Calculated properties

Sc-Au compound Sc₅Au (C2/m) by PET-MAD-S 1.6 (machine-learned potential) (remark: without LO-TO splitting) -> top optical phonon 239 cm⁻¹